- [Ir(C2H3N3)(OH)(H2O)4]²⁺(aq), octahedral, singlet, ligand bound by 1 ring N, protonated at ring N; ligand, in any protonation state: 1,2,4-triazole: B3LYP-D4/C-PCM with 12 explicit outer waters avg. d(Ir–N_ring) 1.998 Å, mean Ir–O(hydroxido) bond length 2.042 Å, average Ir–OH₂ bond length 2.088 Å, total number of HBs donated to the outer solvating waters 8, number of H-bonds accepted from outer-shell waters 4